Simulation summary

Q: What does transition-state theory on r2SCAN+rVV10 give for a single Zr adatom at a densely packed step edge of Ir(100) (remark: this method missed its lab check on barriers)?
A: The step-edge diffusion hop rate per path along the lower side of the step at 25 °C is 14 s⁻¹, the step-edge diffusion hop rate per path along the lower side of the step at 100 °C is 2700 s⁻¹, the step-edge diffusion hop rate per path along the lower side of the step at 250 °C is 1.1e+06 s⁻¹ and the step-edge diffusion hop rate per path along the lower side of the step at 400 °C is 3.2e+07 s⁻¹.

Task: estimate the transition-state theory on PBEsol with r2SCAN+rVV10's prefactor result for one adsorbed magnesium atom at a step with a triangular microfacet (B type) on the (111) surface of aluminum (remark: the same calculation in r2SCAN+rVV10 missed its lab check on barriers).
Answer: step-edge diffusion hop rate per path along the lower side of the step at 25 °C 1.7e+08 s⁻¹, step-edge diffusion hop rate per path along the lower side of the step at 100 °C 1.2e+09 s⁻¹, step-edge diffusion hop rate per path along the lower side of the step at 250 °C 1.2e+10 s⁻¹ and step-edge diffusion hop rate per path along the lower side of the step at 400 °C 4.1e+10 s⁻¹